DFT results

Calculations on one W atom on free-standing monolayer 1T-HfS2 with one S vacancy in the upper face with RPBE on r²SCAN+rVV10 geometries (remark: not checked against measurements; assumes that the spin changes freely) yield a through-layer migration barrier for an atom landing on the upper face, relative to its landing site of 1.93 eV and a permeation barrier through the sheet from the lower side, relative to the adsorption site where the atom lands of 2.13 eV.

Calculations on one Ti atom on free-standing pristine hexagonal bilayer SiO2 with HSE06+rVV10 on r²SCAN+rVV10 geometries (remark: not checked against measurements) yield an out-of-plane migration barrier through the layer from the landing site of 0.57 eV.

With HSE06+rVV10 on r²SCAN+rVV10 geometries, we obtain for single Ni atom on unsupported 1H-phase MoTe2 monolayer with one Mo atom removed (remark: not checked against measurements; a trap on the path costs more to leave; assumes that the spin changes freely) an out-of-plane migration barrier through the layer from the landing site of 0.05 eV.

With HSE06+rVV10 on r²SCAN+rVV10 geometries, we obtain for one Mo atom on free-standing monolayer 1H-MoS2 with a vacancy of one Mo and three of its S neighbours (cut from the upper face) (remark: not checked against measurements; a lower path may be missing; leaving the opening costs more) a through-layer migration barrier for an atom landing on the upper face, relative to its landing site of 1.26 eV and a permeation barrier through the sheet from the lower side, relative to the adsorption site where the atom lands of 1.37 eV.

Calculations on one Na atom on free-standing monolayer 1H-MoS2 with Re in place of one Mo with rev-vdW-DF2 on r²SCAN+rVV10 geometries (remark: not checked against measurements) yield an out-of-plane migration barrier through the layer from the landing site of 7.17 eV.

Calculations on one Ag atom on a free-standing trigonal-prismatic (1H) MoS2 monolayer missing one S atom from its upper face with RPBE on r²SCAN+rVV10 geometries (remark: not checked against measurements) yield a through-layer migration barrier for an atom landing on the upper face, relative to its landing site of 6.40 eV and a permeation barrier through the sheet from the lower side, relative to the adsorption site where the atom lands of 5.20 eV.

Calculations on one Zn atom on a perfect, vacancy-free 1T-TiS2 ML sheet (freestanding) with RPBE on r²SCAN+rVV10 geometries (remark: not checked against measurements) yield an out-of-plane migration barrier through the layer from the landing site of 2.12 eV.

With HSE06+rVV10 on r²SCAN+rVV10 geometries, we obtain for one In atom on free-standing monolayer 1H-MoTe2 with one Mo vacancy (remark: not checked against measurements; a trap on the path costs more to leave; assumes that the spin changes freely; leaving the opening costs more) an out-of-plane migration barrier through the layer from the landing site of 0.51 eV.